DFT results

clean (111) surface of copper, reaction Hf(NMe2)4 → Hf(NMe2)3* + NMe2* (Hf(NMe2)4 = tetrakis(dimethylamido)hafnium) at a full inhibitor layer of hexanethiol (bound by HexSH → C6H13S* + ½ H2; 6.1 per nm²), at a gas pressure of 10 Pa, in a 1.48 nm² simulation cell
functional: transition-state theory on rev-vdW-DF2//r2SCAN+rVV10
remark: not checked against measurements; a surface atom is drawn up, over an unknown barrier; from a constrained structure, not a true saddle; its electronic state is in doubt; with estimated vibrations
decadic logarithm of the rate coefficient in s⁻¹ for reaction out of the adsorbed state at 250 °C: -25.9

two-atom system of uncharged F and I in free space, lowest-energy electronic state found
functional: scalar-relativistic r2SCAN
HOMO eigenvalue at an interatomic distance of 0.2 Å: -2.58 eV
HOMO eigenvalue at an interatomic distance of 0.25 Å: -2.83 eV
HOMO eigenvalue at an interatomic distance of 0.3 Å: -3.44 eV
HOMO eigenvalue at an interatomic distance of 0.35 Å: -4.42 eV
HOMO eigenvalue at an interatomic distance of 0.4 Å: -4.69 eV
HOMO eigenvalue at an interatomic distance of 0.45 Å: -4.39 eV

reaction Ti(N(CH3)2)3Cp(g) + Si2H6(g) → TiSi2(s) + 3 CH3NCH2(g) + 5/2 C2H4(g) + 2 H2(g)
functional: ωB97M-V with measured sublimation enthalpies and rev-vdW-DF2's formation energy of the solid
remark: this method missed its lab check
ΔH_rxn(298 K): 2.57 eV

amorphous SiO₂ slab bearing 4.1 OH per square nanometer of surface, band of the O-H stretch of OH bonded to Si (2 modes per cell) at the reacting site before the step O-H* + SiPh(OMe)3 → O-SiPh(OMe)2* + MeOH, cell covering 1.5 square nanometres
functional: rev-vdW-DF2
remark: not checked against measurements; one small patch, and a learned potential made the glass
out-of-plane IR intensity per cell: 61 km/mol

bare Ru(0001), reaction [C2H3O2]* + Ru(cymene)(chd) → [C2H3O2]Ru(cymene)* + chd (Ru(cymene)(chd) = (1,3-cyclohexadiene)(p-cymene)ruthenium) at a full inhibitor layer of acetic acid (bound by AcOH → C2H3O2* + ½ H2; 7.6 per nm²), less one molecule per cell,, 1.57 nm² cell
functional: r2SCAN+rVV10
remark: not checked against measurements
overall energy change of reaction from isolated reactants to isolated products: 2.46 eV

gas-phase abstraction Ru(EtCp)(dmpd) + CH3 → Ru(CH3C(CH2)CHC(CH2)CH2)(EtCp) + CH4, dmpd: 2,4-dimethylpentadienyl
functional: ωB97M-V//ωB97X-D3(BJ)
remark: this method missed its lab check on activation energies
298 K activation enthalpy for the doublet channel measured from the separated-reactant asymptote: 44.8 kJ/mol

the reaction CH3CH2OH* + I* → CH3CH2O* + HI* on Mo(110)
functional: harmonic transition-state theory on RPBE//rev-vdW-DF2
log10 of the forward rate constant in site⁻¹ s⁻¹ at 200 °C and unit coverages: -0.7
log10 of the forward rate constant in site⁻¹ s⁻¹ at 300 °C and unit coverages: 1.7
log10 of the forward rate constant in site⁻¹ s⁻¹ at 400 °C and unit coverages: 3.3
log10(k_rev/s⁻¹) at 300 °C, per site at unit coverages: 9.0

gaseous Fe(CO)4(OH2), name: aquatetracarbonyliron
functional: ωB97X-D3(BJ)
shortest Fe–C bond length (central atom to ligand): 1.771 Å
longest centre–ligand distance r_max(Fe–C): 1.817 Å
center–ligand internuclear distance R(Fe–O): 2.129 Å
smallest C–Fe–C valence angle: 90 degrees
max. bond angle C-Fe-C: 122 degrees
smallest C–Fe–O bond angle: 89 degrees

loss of one H atom from adsorbed CHOH to the Al/Rh-terminated RhAl(110) surface, leaving COH* and H*
functional: optB88-vdW//rev-vdW-DF2
remark: the same calculation in rev-vdW-DF2 missed its lab check
E_a from the adsorbed reactant: 0.78 eV

a-Y₂Si₂O₇, reaction Si-O + H2O → Si-OH + H-O of one molecule with one Si-O bond, for cleavage of one typical Si–O bond of length 1.66 Å, Si center bound to 4 O, departing O bound to 1 Si and 2 Y, angles at O of 99° and 126° to the bond
functional: PBE0-D3(BJ) on r2SCAN+rVV10 geometries
remark: a learned potential made the glass
computed gamma-point energy gap of the simulation cell before exposure to the molecule: 6.63 eV
computed Γ-point band gap of the supercell in the pre-reaction complex: 6.80 eV
computed Γ-point band gap of the product supercell: 6.76 eV

aqueous conversion of [In(C6H5O7)(H2O)4] (capped octahedral, singlet, ligand bound by 1 alcohol O and 2 carboxyl O, protonated at carboxyl O) to [In(C6H5O7)(H2O)3] (octahedral, singlet, ligand bound by 1 alcohol O and 2 carboxyl O, protonated at carboxyl O), balanced by liquid water; ligand, in any protonation state: citrate
functional: ωB97M-V/SMD//B3LYP-D4 with 12 explicit outer waters and a learned potential's vibrations
remark: not checked against measurements; unsure by about 10 kJ/mol
change in standard Gibbs free energy at 25 °C: 14.0 kJ/mol

near-interfacial V_O defect with one S atom added, a-Al₂O₃ on a-InGaZnO₄, 0.6 Å from interface 1 on the amorphous Al₂O₃ side
functional: HSE06 hybrid DFT
remark: one site in one model; this method missed its lab check
isotropic HFCC (33S) of the atom with the largest spin population, charge state +1: 15.5 MHz